Simulation summary

Compound; System; Functional; Remark; Result
defect complex of an oxygen vacancy and an added nitrogen atom near the a-SiO2/a-InGaZnO4 heterointerface (model 2); distance from interface 2 into the amorphous InGaZnO4: 0.5 Å; r²SCAN; "one site in one model; the glass itself may hold the carrier; the same calculation in HSE06 missed its lab check"; thermodynamic charge-state transition energy (+1/-1) measured from the valence band top of amorphous InGaZnO4 0.66 eV
V_O + S near the interface of a-Al2O3 on a-InGaZnO4; distance from interface 1 into the amorphous Al2O3: 0.6 Å; r²SCAN; "one site in one model; one charge is only metastable; includes a wider rearrangement of the stack; the same calculation in HSE06 missed its lab check"; thermodynamic charge-state transition energy (+2/+1) measured from the valence band top of amorphous InGaZnO4 1.57 eV